First-principles data

clean Cu(111), reaction HfCl4 → HfCl3* + Cl* at a full inhibitor layer of benzoic acid (bound by PhCOOH → C7H5O2* + ½ H2; 5.4 per nm²), less one molecule per cell,, 1.48 nm² supercell, gas pressure 10 Pa by transition-state theory on rev-vdW-DF2//r2SCAN+rVV10 (remark: not checked against measurements; from a constrained structure, not a true saddle; the inhibitors move aside, over an unknown barrier; the top may be a constrained point on the way into the layer; with estimated vibrations) → log10 of the surface reaction rate constant relative to the adsorbed state, k in s⁻¹, T = 250 °C -0.9
HfO2(-111) (monoclinic, hydroxylated, terminal OH 2.3/nm², bridging OH 2.3/nm²), reaction Hf(NMe2)4 → Hf(NMe2)3* + NMe2* (Hf(NMe2)4 = tetrakis(dimethylamido)hafnium) at a full inhibitor layer of (dimethylamino)trimethylsilane (bound by SiMe3(NMe2) + H* → SiC3H9* + C2H7N; 3.1 per nm²), 1.31 nm² supercell, gas pressure 10 Pa by transition-state theory on rev-vdW-DF2//r2SCAN+rVV10 (remark: not checked against measurements; from a constrained structure, not a true saddle; with estimated vibrations) → log10 of the surface reaction rate constant relative to the adsorbed state, k in s⁻¹, T = 250 °C -40.8
amorphous SiO2 film surface with an areal OH density of 4.1/nm², reaction O-[C3H9Si]* + TiI4 → O-TiI3* + [C3H9Si]I at a full inhibitor layer of (dimethylamino)trimethylsilane (bound by SiMe3(NMe2) + H* → SiC3H9* + C2H7N; 2.8 per nm²), less one molecule per cell,, 1.45 nm² supercell, gas pressure 10 Pa by transition-state theory on HSE06-D3(BJ)//r2SCAN+rVV10 (remark: not checked against measurements; one patch of a glass that a learned potential made; the slab has a lower form; with estimated vibrations) → log10 of the surface reaction rate constant relative to the adsorbed state, k in s⁻¹, T = 400 °C -2.2
clean W(110), reaction Hf(NMe2)4 → C8H23HfN4* + H* (by C-H scission; Hf(NMe2)4 = tetrakis(dimethylamido)hafnium) at a full inhibitor layer of 1-octanethiol (bound by OctSH → C8H17S* + ½ H2; 6.1 per nm²), 1.48 nm² supercell, gas pressure 10 Pa by transition-state theory on rev-vdW-DF2//r2SCAN+rVV10 (remark: not checked against measurements; from a constrained structure, not a true saddle; with estimated vibrations) → log10 of the surface reaction rate constant relative to the adsorbed state, k in s⁻¹, T = 250 °C -108.8
uncovered cubic TaN(100) in a distorted form, reaction HfCp2Cl2 → Hf(C5H5)Cl2* + C5H5* (HfCp2Cl2 = dichlorobis(cyclopentadienyl)hafnium), 1.54 nm² supercell, gas pressure 10 Pa by transition-state theory on rev-vdW-DF2//r2SCAN+rVV10 (remark: this method missed its lab check on sticking probabilities; a higher saddle may lie on the way; a structure isn't fully relaxed; its electronic state is in doubt; the ideal slab's distortion is peculiar to this cell; the saddle covers only part of the step; with estimated vibrations) → log10 of the surface reaction rate constant relative to the adsorbed state, k in s⁻¹, T = 250 °C 8.7
bare Ru(0001), reaction [C4H9S]* + SiH(NMe2)3 → NMe2* + [C4H9S]SiH(NMe2)2 (SiH(NMe2)3 = tris(dimethylamino)silane) at a full inhibitor layer of butanethiol (bound by BuSH → C4H9S* + ½ H2; 5.7 per nm²), 1.57 nm² cell, gas at 10 Pa by transition-state theory on rev-vdW-DF2//r2SCAN+rVV10 (remark: not checked against measurements; from a constrained structure, not a true saddle; with estimated vibrations) → log10 of the surface reaction rate constant relative to the adsorbed state, k in s⁻¹, T = 250 °C -52.9
wz-CoO(0001) with 5.7 bridging OH nm⁻², as a model of the native oxide on cobalt, reaction O-[C3H9Si]* + Ru(EtCp)2 → O-Ru(EtCp)* + [C3H9Si]EtCp (Ru(EtCp)2 = bis(ethylcyclopentadienyl)ruthenium) at a full inhibitor layer of (dimethylamino)trimethylsilane (bound by SiMe3(NMe2) + H* → SiC3H9* + C2H7N; 2.8 per nm²), less one molecule per cell,, 1.40 nm² supercell, gas pressure 10 Pa by transition-state theory on rev-vdW-DF2//r2SCAN+rVV10 (remark: not checked against measurements; a higher saddle may lie on the way; from a constrained structure, not a true saddle; this method nearly closes the oxide's gap; with estimated vibrations) → log10 of the surface reaction rate constant relative to the adsorbed state, k in s⁻¹, T = 250 °C -23.2
hydroxylated wurtzite ZnO(0001) (5.6 bridging OH/nm²), reaction MoCl5 → MoCl4* + Cl* at a full inhibitor layer of (dimethylamino)trimethylsilane (bound by SiMe3(NMe2) + H* → SiC3H9* + C2H7N; 2.8 per nm²), 1.44 nm² supercell, gas pressure 10 Pa by transition-state theory on optB88-vdW//r2SCAN+rVV10 (remark: not checked against measurements; from a constrained structure, not a true saddle; the polar slab has an unscreened field; the top may be a constrained point on the way into the layer; with estimated vibrations) → log10 of the surface reaction rate constant relative to the adsorbed state, k in s⁻¹, T = 400 °C 5.0
amorphous MoO3 with 4.1 OH per nm² (a model of molybdenum's native oxide), carrying the product of Ru(PhEt)(Et-chd) → Ru(PhEt)* + Et-chd, reaction Ru(PhEt)* + H2 → RuH(PhEt·H)*, 1.46 nm² supercell, gas pressure 10 Pa by transition-state theory on HSE06-D3(BJ)//r2SCAN+rVV10 (remark: not checked against measurements; a lower path may exist; a structure isn't fully relaxed; an approximate top, which may be no true saddle; includes a rearrangement of the surface; its electronic state is in doubt; one patch of a glass that a learned potential made; the precursor's own reaction is doubtful; with estimated vibrations) → log10 of the surface reaction rate constant relative to the adsorbed state, k in s⁻¹, T = 250 °C 1.2
TiN (100), bare, reaction MoO2(acac)2 → C10H13MoO6* + H* (by C-H scission, on the surface's metal atoms; MoO2(acac)2 = bis(acetylacetonato)dioxomolybdenum) at a full inhibitor layer of aniline (bound by aniline → C6H6N* + ½ H2; 4.5 per nm²), less one molecule per cell,, 1.78 nm² supercell, gas pressure 10 Pa by transition-state theory on rev-vdW-DF2//r2SCAN+rVV10 (remark: not checked against measurements; from a constrained structure, not a true saddle; its electronic state is in doubt; other bonds change too; with estimated vibrations) → log10 of the surface reaction rate constant relative to the adsorbed state, k in s⁻¹, T = 250 °C 0.0
amorphous Al2O3 film surface with an areal OH density of 7.2/nm², reaction O-[C10H23Si]* + MoO2Cl2 → O-MoOCl2(O[C10H23Si])* at a full inhibitor layer of (dimethylamino)dimethyl(octyl)silane (bound by SiMe2(nOct)(NMe2) + H* → SiC10H23* + C2H7N; 2.7 per nm²), 1.11 nm² supercell, gas pressure 10 Pa by transition-state theory on ωB97M-V//r2SCAN+rVV10 (remark: not checked against measurements; an unconfirmed saddle; one patch of a glass that a learned potential made; the slab has a lower form; with estimated vibrations) → log10 of the surface reaction rate constant relative to the adsorbed state, k in s⁻¹, T = 400 °C 1.2
Si0.5Ge0.5(100)-(2×1) with the dangling bond of each dimer atom saturated by one H, reaction Si-H* + MoOCl4 → Si-Cl* + MoHOCl3, 1.22 nm² supercell, gas pressure 10 Pa by transition-state theory on optB88-vdW//r2SCAN+rVV10 (remark: r2SCAN+rVV10 missed its lab check on sticking probabilities; a higher saddle may lie on the way; a lower path may exist; an electron probably moves on adsorption; one random arrangement of the alloy) → log10 of the surface reaction rate constant relative to the adsorbed state, k in s⁻¹, T = 250 °C 3.0
clean Pt(111), reaction Ru(EtCp)(dmpd) → Ru(EtCp)* + dmpd* (Ru(EtCp)(dmpd) = (2,4-dimethylpentadienyl)(ethylcyclopentadienyl)ruthenium), 1.07 nm² supercell, gas pressure 10 Pa by transition-state theory on optB88-vdW//r2SCAN+rVV10 (remark: r2SCAN+rVV10 missed its lab check on sticking probabilities; a higher saddle may lie on the way; crowded by its periodic images; its electronic state is in doubt; the adsorbed molecule has a nearly broken bond; the saddle may be that of another motion; with estimated vibrations) → log10 of the surface reaction rate constant relative to the adsorbed state, k in s⁻¹, T = 250 °C 2.7
β-Si3N4(0001) with 6.0 OH and 6.0 NH per nm², carrying the product of O-H* + Ru(PhEt)(Et-chd) → O-Ru(PhEt)(Et-chd·H)*, reaction Ru(PhEt)(Et-chd·H)* + H2 → Ru(Et-chd·H)(H2)* + PhEt (with further changes of bonds), 1.50 nm² cell, gas at 10 Pa by transition-state theory on HSE06-D3(BJ)//r2SCAN+rVV10 (remark: not checked against measurements; a lower path may exist; from a constrained structure, not a true saddle; the ligand could probably leave far faster unaided; the slab has a lower form; with estimated vibrations) → log10 of the surface reaction rate constant relative to the adsorbed state, k in s⁻¹, T = 250 °C 3.2
Si(100)-2×1 fully covered by H–Si–Si–NH2 dimers with the same orientation along the row, reaction Si-H* + MoCl5 → Si-Cl* + MoHCl4, 1.18 nm² supercell, gas pressure 10 Pa by transition-state theory on optB88-vdW//r2SCAN+rVV10 (remark: r2SCAN+rVV10 missed its lab check on sticking probabilities; includes a rearrangement of the surface; the adsorbed molecule has a nearly broken bond; with estimated vibrations) → log10 of the surface reaction rate constant relative to the adsorbed state, k in s⁻¹, T = 250 °C 2.2
Cu2O(100) with 5.6 bridging OH per nm² (a model of copper's native oxide), carrying the product of O-H* + Ru(EtCp)(NC4H4) → O-Ru(EtCp)* + pyrrole, reaction Ru(EtCp)* + H2 → RuH(EtCp)* + H* (with that H on an atom that held the fragment), 1.43 nm² supercell, gas pressure 10 Pa by transition-state theory on optB88-vdW//r2SCAN+rVV10 (remark: not checked against measurements; a lower path may exist; the precursor's own reaction is doubtful; with estimated vibrations) → log10 of the surface reaction rate constant relative to the adsorbed state, k in s⁻¹, T = 250 °C 1.0